DFT results

diffusion of the Ti vacancy along the (113) twin boundary in C54 TiSi2 (with a the shortest axis and c the longest) was studied in DFT-PBEsol (remark: not checked against measurements), where its segregation energy from the same defect in bulk TiSi2 (negative if bound) equals -1.62 eV.
Within DFT-r2SCAN, diffusion of the interstitial C along the coincidence interface of C54 TiSi2(001) with Ta-terminated WC-type TaN(0001) (matched at 7:19 surface cells, rotated by 4.2°, TaN strained by -1.2% and -1.8%, with a the shortest axis and c the longest) (remark: this method missed its lab check; an idealized interface; the host has moments that may be an artifact; not relaxed in its magnetic state) is found to have a segregation energy from the same defect in bulk TiSi2 (negative if bound) of -2.19 eV.
Within DFT-r2SCAN, diffusion of the pair of substitutional B and a vacancy on Si sites along the coincidence interface of C54 TiSi2(001) with Si-terminated 3C-SiC(111) (surface meshes matched 3:7, azimuthal rotation 10.7°, epitaxial strains in SiC of 1.6% and 1%, Miller indices for a < b < c) (remark: this method missed its lab check; an idealized interface) is found to have a segregation energy from the same defect in bulk TiSi2 (negative if bound) of -2.88 eV.